First-principles data

In2Ga2AsSb3 (space group P1, no. 1), Ti_Ga center (next to 4 Sb), site fraction 1/8 | DFT (LDA) (remark: doubtful: it includes the strain energy of another functional's geometry) | substitution energy 1.12 eV
Ga3Al2As3Sb2 (space group I-4m2, no. 119) | DFT-PBE | ΔEf -0.27 eV atom⁻¹
CoNiGeSi (space group Pmc21, no. 26) | DFT-PBEsol | average volume per atom 12.2 Å³/atom
Ba2SnO4 (space group I4/mmm), (001) surface, 20.2 Å film | HSE06@PBE | VBM depth below vacuum 4.97 eV
HfZr2N3 (space group I4/mmm, no. 139), (110) slab, 4.6-Å-thick slab | DFT-PBE | E_surf 1.43 J/m^2
CrNi3 (space group I4/mmm), (100) surface, 6.9 Å film | DFT-PBEsol (remark: not the ground state) | workfunction 4.79 eV
orthorhombic CsPbBr3 (space group Pnma) | r2SCAN0 | calculated energy gap 4.65 eV
La2ScAlO6 (space group R-3, no. 148), (11-20) slab, 5.6-Å-thick slab | DFT-PBE | VBM depth below vacuum 5.68 eV